We ran r2SCAN on Ca$_{2}$Ni$_{3}$Si$_{2}$ (calcium nickel silicide) [Pmma, #51] and found that its DOS(E$_{F}$) is 0.58 per eV per atom.

When CeCo₂Cl₈ [C2/c, #15] is calculated with r2SCAN+U+rVV10, the heat of formation is -1.5 eV atom⁻¹.

We ran r2SCAN+rVV10 on Th$_{3}$Bi$_{2}$N$_{2}$ (thorium bismuth nitride) [C2/m, #12] and found that its number of 6d electrons per thorium atom in filled states is 2.0, its centre of gravity of the occupied Th 6d states with respect to the Fermi energy is -3.23 eV, its number of 5f electrons per thorium atom in filled states is 0.6, its centre of gravity of the occupied Th 5f states with respect to the Fermi energy is -2.37 eV, its number of 6s electrons per bismuth atom in filled states is 1.6 and its centre of gravity of the occupied Bi 6s states with respect to the Fermi energy is -10.62 eV.

When the Ir-Hf-Al compound Ir$_{2}$HfAl [I4/mmm, #139] is calculated with r2SCAN, the Im ε$_{inter}$ at ħω = 3 eV is 18 and the Im ε$_{inter}$ at ħω = 5 eV is 13.

When Sc$_{2}$NbRu$_{5}$Si$_{2}$ (scandium niobium ruthenium silicide) [P4/mbm, #127] is calculated with r2SCAN, the number of 3p electrons per silicon atom in filled states is 2.7 and the centre of gravity of the occupied Si 3p states with respect to the Fermi energy is -4.26 eV.

We ran r2SCAN+U on KFe(SO5)(SO4) [P21/m] and found that its number of 3p electrons per potassium atom in filled states is 6.0, its centre of gravity of the occupied K 3p states with respect to the top of the valence band is -11.99 eV, its number of 3d electrons per iron atom in filled states is 5.7, its centre of gravity of the occupied Fe 3d states with respect to the top of the valence band is -6.36 eV, its number of 3p electrons per sulfur atom in filled states is 1.2 and its centre of gravity of the occupied S 3p states with respect to the top of the valence band is -7.35 eV.

When the Ni-Cu-Ga compound Ni$_{5}$Cu$_{2}$Ga$_{2}$ [C2/m, #12] is calculated with r2SCAN, the number of 4p electrons per gallium atom in filled states is 2.6 and the centre of gravity of the occupied Ga 4p states with respect to the Fermi energy is -4.29 eV.

We ran r2SCAN on the Sm-Rh compound Sm$_{5}$Rh$_{4}$ [Pnma, #62] and found that its mean net atomic charge of Sm from Bader analysis is 1.34 e and its mean net atomic charge of Rh from Bader analysis is -1.67 e.

We ran r2SCAN+rVV10 on C$_{13}$H$_{10}$BrNO [P2$_{1}$, #4] and found that its heat of formation is -0.1 eV atom⁻¹.

When Dy$_{3}$NiGaSe$_{7}$ (dysprosium nickel gallium selenide) [P6$_{3}$, #173] is calculated with r2SCAN, the volume is 23 Å³/atom.

When the Y-Ag-Au compound YAgAu$_{3}$ [P2$_{1}$/m, #11] is calculated with r2SCAN, the Im ε$_{inter}$ at ħω = 3 eV is 7.8 and the Im ε$_{inter}$ at ħω = 5 eV is 7.3.

When the Ca-Mg-Zn compound CaMg$_{6}$Zn$_{6}$ [P6/mmm, #191] is calculated with r2SCAN, the electron population outside the atomic regions per formula unit is 0.24.

We ran HSE06 on SrCoGe$_{2}$O$_{6}$ [C2/c, #15] and found that its highest Co on-site moment magnitude within atom-centered spheres is 2.65 μB.

When Ti2CuZn [P4/mmm] is calculated with r2SCAN, the DOS(E$_{F}$) is 0.68 per eV per atom.

When Nb$_{3}$SeI$_{3}$Cl$_{4}$ [P3m1, #156] is calculated with r2SCAN+rVV10, the nearest-neighbour Nb–Cl distance is 2.44 Å, the nearest-neighbour Nb–Se distance is 2.51 Å and the nearest-neighbour Nb–I distance is 2.86 Å.

When KTl(SH)$_{2}$ [I4/m, #87] is calculated with r2SCAN, the r2SCAN gap without SOC is 2.38 eV.